Simulation summary

rhombohedral Cl3KSr (space group R-3, #148) by DD-r2SCANH with spin-orbit coupling → bandgap difference (lowest direct − fundamental, DD-r2SCANH) 0.00 eV
orthorhombic AsCuMnS (space group Cmcm, #63) by DFT (r2SCAN) → net magnetic moment μ 0.00 μB/atom
cubic BeLiN (space group P2_13, #198) by hybrid DFT (HSE06) → calculated energy band gap 4.38 eV
NaCu3CrS4 (space group P-43m) by DFT (r2SCAN) → calculated energy band gap 0.64 eV